Hg2Cs3F7 (I4/mmm, #139) / HSE / computed E_gap 3.1 eV
NaAl(CO3)2 (R-3) / r²SCAN / computed E_gap 5.5 eV
AgYTe2 (Pnma, #62) / HSE / computed E_gap 1.9 eV
CdI2-type hafnium(IV) sulfide / HSE / computed E_gap 1.9 eV [experiment: band gap 1.96 eV (indirect)]
HfLu3CN3 (R3m, #160) / r²SCAN / computed E_gap 0.0 eV
Pd5Ca (P6/mmm, #191) / r²SCAN / computed E_gap 0.0 eV
lithium metaplumbate (C2/m, #12) / HSE / computed E_gap 3.0 eV
BaTa2O11As2 (R32, #155) / r²SCAN / computed E_gap 4.2 eV
Th2COF2 (P-4m2, #115) / HSE / computed E_gap 2.4 eV
plumbous oxide (P63mc, #186) / r2SCAN+rVV10 / computed E_gap 1.7 eV [experiment: PbO (phase not stated): band gap 2.0 eV]
Al2BaTe4 (P4/nbm, #125) / HSE / computed E_gap 2.3 eV
europium disilicide (P6/mmm, #191) / r²SCAN / computed E_gap 0.0 eV